{"formula": "Ta", "sg": "Im3̄m, no. 229", "case": "Sn randomly substituted for Ta, 6.0 per 100 lattice sites", "xc": "GGA-PBEsol", "density ρ [g/cc]": 16.6, "ΔV/V0 vs. the defect-free crystal with equal site count (uncertainty ≥ 0.5 percentage points) [%]": 1.1}